First-principles data

Within PBEsol+DMFT, hafnium zirconium vanadium nitride (HfZrVN3) (Imm2) is found to have a largest paramagnetic-state d-shell local moment at long times of 2.019 Bohr magnetons and a largest equal-time local magnetic moment of any d shell of 2.458 Bohr magnetons.

cesium molybdenum fluoride (Cs2MoF5) (P4/mmm) was studied in PBEsol+DMFT, where its largest paramagnetic-state d-shell local moment at long times equals 2.853 Bohr magnetons and its largest equal-time local magnetic moment of any d shell equals 2.949 Bohr magnetons.

intermetallic CrRu2Co (P4/mmm) was studied in PBEsol+DMFT, where its largest paramagnetic-state d-shell local moment at long times equals 0.602 Bohr magnetons and its largest equal-time local magnetic moment of any d shell equals 2.193 Bohr magnetons.

Within PBEsol+DMFT, ordered CoGe0.5Si0.5 (R3) is found to have a largest paramagnetic-state d-shell local moment at long times of 0.111 Bohr magnetons and a largest equal-time local magnetic moment of any d shell of 1.306 Bohr magnetons.

Pd replacing Ag (PdAg) in tetragonal silver thiogallate (x_Pd = 25%) was studied in PBEsol+DMFT, where its largest paramagnetic-state d-shell local moment at long times equals 0.697 Bohr magnetons and its largest equal-time local magnetic moment of any d shell equals 0.910 Bohr magnetons.

Within PBEsol+DMFT, zinc manganese oxide (ZnMn3O7) (R-3) (remark: not the ground state) is found to have a largest paramagnetic-state d-shell local moment at long times of 2.932 Bohr magnetons and a largest equal-time local magnetic moment of any d shell of 3.135 Bohr magnetons.

Within PBEsol+DMFT, a (001)-oriented surface of vanadium aluminum fluoride (VAlF5) (Immm) (3.8-Å-thick slab) is found to have a largest paramagnetic-state d-shell local moment at long times of 2.988 Bohr magnetons and a largest equal-time local magnetic moment of any d shell of 3.011 Bohr magnetons.

Mn2AlB2 MAB phase (Cmmm) was studied in PBEsol+DMFT, where its largest paramagnetic-state d-shell local moment at long times equals 0.459 Bohr magnetons and its largest equal-time local magnetic moment of any d shell equals 1.860 Bohr magnetons.

Within PBEsol+DMFT, yttrium cobalt telluride (Y7Co2Te2) (Imm2) is found to have a largest paramagnetic-state d-shell local moment at long times of 0.160 Bohr magnetons, a largest equal-time local magnetic moment of any d shell of 1.453 Bohr magnetons and a mass enhancement factor of 1.099.

Within PBEsol+DMFT, CrTi4C2N3 (R3m) is found to have a largest paramagnetic-state d-shell local moment at long times of 2.252 Bohr magnetons and a largest equal-time local magnetic moment of any d shell of 2.663 Bohr magnetons.

Within PBEsol+DMFT, scandium manganese palladium germanide (Sc3Mn2PdGe3) (Amm2) (remark: not the ground state) is found to have a largest paramagnetic-state d-shell local moment at long times of 2.564 Bohr magnetons and a largest equal-time local magnetic moment of any d shell of 3.007 Bohr magnetons.

Within PBEsol+DMFT, Si substituting for Ga in Cu2MnGaSe4 (I-42m) (1 in 4) is found to have a largest paramagnetic-state d-shell local moment at long times of 4.302 Bohr magnetons and a largest equal-time local magnetic moment of any d shell of 4.367 Bohr magnetons.

A film with its surfaces parallel to the (10-10) planes of intermetallic FeCo4Pt (~10 Å thick) was studied in PBEsol+DMFT, where its largest paramagnetic-state d-shell local moment at long times equals 2.415 Bohr magnetons and its largest equal-time local magnetic moment of any d shell equals 2.702 Bohr magnetons.

A (110)-oriented surface of intermetallic ZrTi2Fe3 (P4/mmm) (8.4-Å-thick slab) was studied in PBEsol+DMFT, where its largest paramagnetic-state d-shell local moment at long times equals 0.585 Bohr magnetons, its largest equal-time local magnetic moment of any d shell equals 1.855 Bohr magnetons and its mass enhancement factor equals 1.458.

The neutral Rh self-interstitial (Rh_i) in sodium lithium rhodium chloride (Na2LiRhCl6) (R3) (30 atoms per supercell) was studied in PBEsol+DMFT, where its largest paramagnetic-state d-shell local moment at long times equals 1.740 Bohr magnetons and its largest equal-time local magnetic moment of any d shell equals 1.830 Bohr magnetons.

Fe replacing Mn (FeMn) in barium calcium manganese oxide (Ba2CaMnO6) (Fm-3m) (1-in-4 replacement) was studied in PBEsol+DMFT, where its largest paramagnetic-state d-shell local moment at long times equals 2.742 Bohr magnetons and its largest equal-time local magnetic moment of any d shell equals 3.036 Bohr magnetons.